two hydrogen atoms substituting for one oxygen atom in a low-density amorphous InGaZnO₄ model (4.75 g/cm³), mean across sites by HSE06 + transition-state theory with r2SCAN prefactors (remark: a learned potential made the glass; not checked against measurements; a larger cell would probably lower r2SCAN's barrier at some sites) => log₁₀(k/s⁻¹), 2 M–H → M–H + hydroxyl via the lowest barrier, charge state 0, 100 °C -4.9, log₁₀(k/s⁻¹), 2 M–H → M–H + hydroxyl via the lowest barrier, charge state 0, 250 °C 0.3
solid In2(C5H10N)2(Me)4 (C5H10N has SMILES [NH-]C1CCCC1), molecular crystal, space group P21, hypothetical packing copied from the Al analogue by PBE0-D4//rev-vdW-DF2 (remark: the same calculation in rev-vdW-DF2 missed its lab check on differences between like compounds; melting and decomposition are ignored; this method overstates metal-organics' vapor pressures, on average over tenfold; the real compound may be bridged, and far less volatile) => log10 of the vapor pressure in Pa at 25 °C -0.1, log10 of the vapor pressure in Pa at 50 °C 1.4, log10 of the vapor pressure in Pa at 100 °C 3.8, log10 of the vapor pressure in Pa at 150 °C 5.6, sublimation temperature T_sub at a vapour pressure of 1 mmHg 336 K
the gas-phase protolysis SiH(CH3)3 + CH3C(O)OH → Si(CH3)3(OC(CH3)(O)) + H2 by transition-state theory with Eckart tunneling on CCSD(T)//ωB97X-D3(BJ) (remark: the same calculation in ωB97M-V missed its lab check on rates) => log₁₀[k_∞(100 °C)/(cm³ molec⁻¹ s⁻¹)] -31.0, log₁₀[k_∞(200 °C)/(cm³ molec⁻¹ s⁻¹)] -27.6, log₁₀[k_∞(300 °C)/(cm³ molec⁻¹ s⁻¹)] -25.3, log₁₀[k_∞(400 °C)/(cm³ molec⁻¹ s⁻¹)] -23.7
lithium interstitial in amorphous TiSi₂O₆, charge state q = +1, arithmetic mean over cells by DFT-r2SCAN (remark: not checked against measurements; a learned potential made the glass) => migration barrier over 10 Å from the lowest-energy site 0.79 eV
amorphous Si3N4 with 4.3 F and 4.3 NH per nm², etch step (*N)2(*NH)SiF + H2O(g) → (*N)2SiF(OH)···*NH2 (H2O adding across the Si-N back bond (to *NH)), at the Si that starts bonded to F at 1.59, N at 1.69, N at 1.80 and N at 1.84 Å, 1.16 nm² cell by r2SCAN+rVV10 (remark: one patch of a glass that a learned potential made; one site of one small amorphous model; the surface is metastable, as it has a lower form) => Hirshfeld charge at the saddle point on the N atom taking part in the reaction -0.27 e, Hirshfeld charge at the saddle point on the O atom taking part in the reaction -0.23 e, Hirshfeld charge at the saddle point on the H atom taking part in the reaction 0.12 e
Si diffusion along the coincidence interface of W(001) with TiN(001), commensurate 8:9 interface supercell, rotated 45°, TiN strained -0.2%/-0.2% by RPBE (remark: the same calculation in r2SCAN missed its lab check; an idealized interface) => [010] diffusion activation energy, migration plus any defect formation 3.21 eV, [-100] diffusion activation energy, migration plus any defect formation 3.12 eV, activation energy in the easiest direction minus the bulk value -1.57 eV, lowest grain-boundary diffusion activation energy relative to bulk, including the segregation energy -3.27 eV
dissociation of Ru(cyclo[CCHCHCHCH])* into Ru* and cyclo[CCHCHCHCH]* on the Al/Ru-terminated RuAl(110) surface by rev-vdW-DF2 (remark: this method missed its lab check; an adsorbate's ring lies on the surface, and has nearly left its metal; no saddle, and the path may rise further) => barrier along the proposed path, relative to the adsorbed reactant 1.64 eV
adsorbed MoCl₅ on Si(110):H with every surface Si site bearing one H, associative (non-dissociative) adsorption at 0.80 nm⁻² by r2SCAN+rVV10 (remark: not checked against measurements; the gap nearly closes, so it's sensitive to the cell and method) => adsorbate binding energy E_b (more negative = stronger binding) -0.55 eV
Al(N(CH3)2)(hfac) adsorbed on Al/Cu-terminated θ-CuAl2(101), hfac: hexafluoroacetylacetonate by optB88-vdW//rev-vdW-DF2 (remark: the same calculation in rev-vdW-DF2 missed its lab check) => formation energy w.r.t. solid Al and CH₄, NH₃, H₂O, HF and H₂ gases 6.61 eV
(2×1)-reconstructed Ge(100) surface with each dimer atom capped by one H, N atom (in C6H18N3Zr; bonded to 2 C and Zr; one of 3 alike) of the adsorbed product of the step Ge-H* + Zr(NMe2)4 → Ge-Zr(NMe2)3* + HNMe2, coverage 0.78 × 10¹⁴ cm⁻² by PBEsol ΔSCF on r2SCAN+rVV10 geometries (remark: its lab check passed, but had no case like this; the product may have lower forms) => N 1s core ionization energy (relative to the vacuum level of the surface with no adsorbate, calibrated using one experimental peak) 403.06 eV
wet-etch reaction in which aqueous F⁻ breaks the Si-Si bond of silicon modeled as a SiF₃-SiH₂F cluster, 3 extra explicit H2O, [etchant] = 1 M, associative pathway by ωB97M-V/SMD//B3LYP-D4 (remark: this method missed its lab check) => electronic energy of INT1 (adduct) relative to the isolated reactants -113.3 kJ/mol, TS2 electronic energy referenced to the free reactants (Si-O bond-forming step) -102.2 kJ/mol, electronic energy of the adduct intermediate IM2 with respect to the separated reactants -110.6 kJ/mol, relative electronic energy of the third intermediate, post-cleavage with a new group bonded to the central atom, referenced to the infinitely separated reactants -51.7 kJ/mol, electronic energy of the fourth TS, with 2 H atoms transferred, relative to separated reactants -37.9 kJ/mol, ΔE_el(separated reactants → product complex) -225.7 kJ/mol
the reaction I2* → 2 I* on Ni/Si-terminated NiSi(111) precovered with 13.0 O per nm², 1.16 nm² cell by r2SCAN+rVV10//rev-vdW-DF2 (remark: the same calculation in rev-vdW-DF2 missed its lab check on clean surfaces' barriers; the layer has a lower arrangement that the search missed; the surface itself rearranges; counts from the reactant's rearranged layer; the top may be too high, as its layer is in a higher form than the reactant's; may include a further rebuilding of the surface; any barrier to entering the layer is left out; only an estimate, as no saddle converged; the top lies below the separated reactants or products) => apparent activation energy relative to the gas-phase reactant -1.01 eV
wurtzite-phase Al₀.₆₇Sc₀.₃₃N (0001) layer between two grounded Ti-terminated TiN (111) contacts, d = 8 cation planes, chain-ordered alloy, rock-salt TiN strained to the film, ideal abrupt interfaces, one domain, Mo for the metal of the first electrode plane at the top interface, polarized away from the top interface by r2SCAN+rVV10 (remark: not checked against measurements; the electrode is strained by up to 5.6%; an electrode reconstructed) => P_z(mid-film structure) − P_z(layered hexagonal) at zero field 111.0 μC cm⁻², electric displacement D at the film center 113.4 μC cm⁻², mid-film strain along the film normal, referenced to bulk with identical in-plane lattice constants 0.7 %
a shorted capacitor of polar (Pca21) Hf0.5Zr0.5O2 (111) between Rh(111) electrodes, 6 cation planes thick, ordered alloy, fcc Rh strained to fit the film, abrupt single-domain model, polarization counted from cubic fluorite, with 1 O added for each outermost cation at its top interface, polarized away from the top interface by PBEsol with a finer k-mesh on r2SCAN+rVV10 geometries (remark: not checked against measurements; includes any change in the interface's reconstruction) => energy relative to the stoichiometric interface (O₂ reference at 0 K, uncorrected) -1.48 eV per O added
Mo(N(CH3)2)4 adsorbed on Si-terminated tetragonal MoSi2(112) precovered with 19.4 Mo per nm², slab cell with a surface area of 1.65 nm² by rev-vdW-DF2 => shortest bond from adsorbate Mo to surface Mo 2.45 Å, nearest-neighbour N_ads–Mo_surf distance 2.10 Å, nearest-neighbour C_ads–Mo_surf distance 2.48 Å, nearest-neighbour H_ads–Mo_surf distance 2.08 Å, d_max(Mo-N) within the adsorbate 2.31 Å, d_max(C-N) within the adsorbate 1.48 Å
Si₃N₄/Al₀.₂₅Ga₀.₇₅N stack with interfaces on the polar Al₀.₂₅Ga₀.₇₅N faces, N atom (bonded to 2 Al at 1.76 to 1.83 Å and 1 Ga at 1.89 Å; 2.8 Å from the defect's centre; 1.2 Å into the Al0.25Ga0.75N from the interface at the N face (000-1) of Al0.25Ga0.75N) at an N vacancy (charge +3; 3.3 Å into the Al0.25Ga0.75N from the interface at the N face (000-1) of Al0.25Ga0.75N) in a stack by PBEsol ΔSCF on HSE06 geometries (remark: atoms' shifts narrowly missed their lab check; one small model of the interface) => N 1s ΔBE, final-state part (with defect minus without, same atom) -0.11 eV